Mg1 Mo2 Pt3 (No. 123)
functional: DFT (r2SCAN)
Drude plasma energy (mean over directions): 5.412 eV
Drude plasma energy (in the basal plane): 5.659 eV
Drude plasma energy (along c): 4.882 eV
resistivity times mean free path, ρλ (mean over directions): 10.16 10⁻¹⁶ Ω m²
resistivity times mean free path, ρλ (in the basal plane): 9.993 10⁻¹⁶ Ω m²
resistivity times mean free path, ρλ (along c): 10.53 10⁻¹⁶ Ω m²

ZnGa2 (Fm-3m)
functional: DFT (r2SCAN)
Drude plasma energy (mean over directions): 9.251 eV
resistivity times mean free path, ρλ (mean over directions): 8.007 10⁻¹⁶ Ω m²

Lu3Zr (Pm-3m)
functional: DFT-PBEsol
Drude plasma energy (mean over directions): 3.279 eV
resistivity times mean free path, ρλ (mean over directions): 13.90 10⁻¹⁶ Ω m²
Poisson's ratio (Hill average): 0.259
longitudinal speed of sound in a polycrystal: 3.210 km/s
transverse speed of sound in a polycrystal: 1.830 km/s
elastic Debye temperature: 205.6 K

Ag1 Au2 Sn2 (No. 164), in the Pd₂AgSn₂ lattice
functional: DFT-PBEsol
Drude plasma energy (mean over directions): 7.206 eV
Drude plasma energy (in the basal plane): 6.370 eV
Drude plasma energy (along c): 8.638 eV
resistivity times mean free path, ρλ (mean over directions): 10.93 10⁻¹⁶ Ω m²
resistivity times mean free path, ρλ (in the basal plane): 13.26 10⁻¹⁶ Ω m²
resistivity times mean free path, ρλ (along c): 8.093 10⁻¹⁶ Ω m²

Ga1 In2 Se1 Te2 (No. 164)
functional: DFT (r2SCAN)
Drude plasma energy (mean over directions): 5.863 eV
Drude plasma energy (in the basal plane): 5.976 eV
Drude plasma energy (along c): 5.630 eV
resistivity times mean free path, ρλ (mean over directions): 13.34 10⁻¹⁶ Ω m²
resistivity times mean free path, ρλ (in the basal plane): 12.94 10⁻¹⁶ Ω m²
resistivity times mean free path, ρλ (along c): 14.22 10⁻¹⁶ Ω m²

Mg4 Rh1 Zn1 (No. 123)
functional: DFT (r2SCAN)
remark: doubtful
Drude plasma energy (mean over directions): 5.703 eV
Drude plasma energy (along c): 5.575 eV

Ni2 P2 Ti1 (No. 164)
functional: DFT (r2SCAN)
Drude plasma energy (mean over directions): 5.360 eV
Drude plasma energy (in the basal plane): 5.138 eV
Drude plasma energy (along c): 5.779 eV
resistivity times mean free path, ρλ (mean over directions): 7.491 10⁻¹⁶ Ω m²
resistivity times mean free path, ρλ (in the basal plane): 7.979 10⁻¹⁶ Ω m²
resistivity times mean free path, ρλ (along c): 6.674 10⁻¹⁶ Ω m²

Ir1 Ru5 (No. 189)
functional: DFT (r2SCAN)
Drude plasma energy (mean over directions): 7.741 eV
Drude plasma energy (in the basal plane): 7.403 eV
Drude plasma energy (along c): 8.376 eV
resistivity times mean free path, ρλ (mean over directions): 5.266 10⁻¹⁶ Ω m²
resistivity times mean free path, ρλ (in the basal plane): 5.696 10⁻¹⁶ Ω m²
resistivity times mean free path, ρλ (along c): 4.575 10⁻¹⁶ Ω m²

Ga2 Ta1 Zr3 (No. 42)
functional: DFT (r2SCAN)
Drude plasma energy (mean over directions): 3.558 eV
resistivity times mean free path, ρλ (mean over directions): 14.77 10⁻¹⁶ Ω m²

Nb1 V4 Zr1 (No. 216)
functional: DFT-PBEsol
Drude plasma energy (mean over directions): 3.794 eV
resistivity times mean free path, ρλ (mean over directions): 8.298 10⁻¹⁶ Ω m²
Poisson's ratio (Hill average): 0.455
longitudinal speed of sound in a polycrystal: 5.280 km/s
transverse speed of sound in a polycrystal: 1.511 km/s
elastic Debye temperature: 206.6 K

Ru1 Y2 Zn2 (No. 139)
functional: DFT (r2SCAN)
Drude plasma energy (mean over directions): 4.614 eV
Drude plasma energy (in the basal plane): 4.032 eV
Drude plasma energy (along c): 5.601 eV
resistivity times mean free path, ρλ (mean over directions): 17.03 10⁻¹⁶ Ω m²
resistivity times mean free path, ρλ (in the basal plane): 24.34 10⁻¹⁶ Ω m²
resistivity times mean free path, ρλ (along c): 10.64 10⁻¹⁶ Ω m²

Ga1 In2 N1 Sb2 (No. 156)
functional: DFT (r2SCAN)
Drude plasma energy (mean over directions): 1.988 eV
Drude plasma energy (in the basal plane): 2.265 eV
Drude plasma energy (along c): 1.263 eV
resistivity times mean free path, ρλ (mean over directions): 67.75 10⁻¹⁶ Ω m²
resistivity times mean free path, ρλ (in the basal plane): 53.34 10⁻¹⁶ Ω m²
resistivity times mean free path, ρλ (along c): 147.3 10⁻¹⁶ Ω m²

Cu1 In1 Mg1 (No. 129)
functional: DFT (r2SCAN)
Drude plasma energy (mean over directions): 8.295 eV
Drude plasma energy (in the basal plane): 8.689 eV
Drude plasma energy (along c): 7.445 eV
resistivity times mean free path, ρλ (mean over directions): 8.816 10⁻¹⁶ Ω m²
resistivity times mean free path, ρλ (in the basal plane): 8.312 10⁻¹⁶ Ω m²
resistivity times mean free path, ρλ (along c): 10.03 10⁻¹⁶ Ω m²

Pt1 Sr1 Zn1 (No. 194)
functional: DFT (r2SCAN)
Drude plasma energy (mean over directions): 5.096 eV
Drude plasma energy (in the basal plane): 5.547 eV
Drude plasma energy (along c): 4.046 eV
resistivity times mean free path, ρλ (mean over directions): 16.39 10⁻¹⁶ Ω m²
resistivity times mean free path, ρλ (in the basal plane): 14.12 10⁻¹⁶ Ω m²
resistivity times mean free path, ρλ (along c): 24.18 10⁻¹⁶ Ω m²

Ag1 As2 Ba2 Ni1 (No. 187)
functional: DFT (r2SCAN)
remark: doubtful
Drude plasma energy (mean over directions): 2.934 eV
Drude plasma energy (along c): 0.197 eV

Ag4 Au1 In1 (No. 156)
functional: DFT (r2SCAN)
Drude plasma energy (mean over directions): 7.534 eV
Drude plasma energy (in the basal plane): 7.625 eV
Drude plasma energy (along c): 7.350 eV
resistivity times mean free path, ρλ (mean over directions): 10.75 10⁻¹⁶ Ω m²
resistivity times mean free path, ρλ (in the basal plane): 10.05 10⁻¹⁶ Ω m²
resistivity times mean free path, ρλ (along c): 12.48 10⁻¹⁶ Ω m²

Au1 Cu1 Hf1 (No. 129)
functional: DFT-PBEsol
Drude plasma energy (mean over directions): 2.921 eV
Drude plasma energy (in the basal plane): 3.265 eV
Drude plasma energy (along c): 2.069 eV
resistivity times mean free path, ρλ (mean over directions): 22.56 10⁻¹⁶ Ω m²
resistivity times mean free path, ρλ (in the basal plane): 18.16 10⁻¹⁶ Ω m²
resistivity times mean free path, ρλ (along c): 43.75 10⁻¹⁶ Ω m²

Mo2 Ti3 (No. 139)
functional: DFT-PBEsol
Drude plasma energy (mean over directions): 5.569 eV
Drude plasma energy (in the basal plane): 5.877 eV
Drude plasma energy (along c): 4.893 eV
resistivity times mean free path, ρλ (mean over directions): 5.749 10⁻¹⁶ Ω m²
resistivity times mean free path, ρλ (in the basal plane): 4.913 10⁻¹⁶ Ω m²
resistivity times mean free path, ρλ (along c): 8.716 10⁻¹⁶ Ω m²

Ti2VCN2 (Cm)
functional: DFT (r2SCAN)
remark: doubtful
Drude plasma energy (mean over directions): 2.369 eV
resistivity times mean free path, ρλ (mean over directions): 19.38 10⁻¹⁶ Ω m²

Ge1 La1 Zr1 (No. 129)
functional: DFT-PBEsol
Drude plasma energy (mean over directions): 2.857 eV
Drude plasma energy (in the basal plane): 3.138 eV
Drude plasma energy (along c): 2.192 eV
resistivity times mean free path, ρλ (mean over directions): 14.91 10⁻¹⁶ Ω m²
resistivity times mean free path, ρλ (in the basal plane): 12.38 10⁻¹⁶ Ω m²
resistivity times mean free path, ρλ (along c): 25.23 10⁻¹⁶ Ω m²

Cd2 Zn1 (No. 225)
functional: r2SCAN+rVV10
Drude plasma energy (mean over directions): 8.888 eV
resistivity times mean free path, ρλ (mean over directions): 8.804 10⁻¹⁶ Ω m²

Ga2 Pd1 Pt1 Sr1 (No. 119)
functional: DFT-PBEsol
Drude plasma energy (mean over directions): 4.348 eV
Drude plasma energy (in the basal plane): 4.184 eV
Drude plasma energy (along c): 4.659 eV
resistivity times mean free path, ρλ (mean over directions): 14.89 10⁻¹⁶ Ω m²
resistivity times mean free path, ρλ (in the basal plane): 13.57 10⁻¹⁶ Ω m²
resistivity times mean free path, ρλ (along c): 18.50 10⁻¹⁶ Ω m²

C1 Sc1 Zr3 (No. 221), in the ScZr₃O lattice
functional: DFT-PBEsol
Drude plasma energy (mean over directions): 3.841 eV
resistivity times mean free path, ρλ (mean over directions): 12.22 10⁻¹⁶ Ω m²

Ge1 Si1 Ti1 (No. 12), in the MoGeSi lattice
functional: DFT (r2SCAN)
remark: doubtful
Drude plasma energy (mean over directions): 5.859 eV